tetragonal LiHg2BSe4 (I-4), (001)-plane biaxial strain: -1.5%
functional: WC
atomic volume: 22.5 Å³/atom

monoclinic ordered AlSi0.25Ge0.75P (Cm)
functional: MACE-MPA-0+D3(BJ) (machine-learned potential)
atomic volume: 20.9 Å³/atom